Simulation summary

With r2SCAN, we obtain for N-site Si in WN (Pm-3m) a net Bader charge of silicon of 2.70 e, a μ(Si) of 0.0 Bohr magnetons, an Ω_rel of 6.9 Å3 and a shortest silicon-nitrogen distance of 1.86 Å.
Calculations on a pair made of As-site N and Ga-site Si in ZB GaAs (charge -1, atom: Si with 1 N at 1.72 Å, 1 Ga at 2.48 Å and 2 As at 2.57 Å, part of the defect) with r2SCAN yield a QTAIM atomic charge of Si in the ground state of 1.27 e.
With r²SCAN on r²SCAN+rVV10 geometries, we obtain for a surface Si atom (bonded to 4 N, and to F of the adsorbate; 1.7 Å below the adsorbate-free surface's top heavy atom) beside intact adsorbed WF6 on a-Si3N4 with 4.3 NH2/nm² and 4.3 NH/nm² (coverage = 0.86/nm2) (remark: one small patch, and a learned potential made the glass; the surface is metastable, as it has a lower form; partly dissociated, with a bond stretched by over 18%) an atoms-in-molecules (AIM) charge on Si in the ground state of 3.09 e and a Bader charge of Si with the core hole (hole charge included) of 2.97 e.
Calculations on F on C's site in 4H-SiC (P63mc) (4H polytype, charge +1, on the C site with 4 Si at 1.89 Å, atom: Si with 1 F at 1.80 Å and 3 C at 1.82 to 1.86 Å, 1.8 Å from the defect) with r2SCAN yield a QTAIM atomic charge of Si in the ground state of 2.77 e and a Si Bader charge variation ΔQ with respect to the perfect lattice of 0.04 e.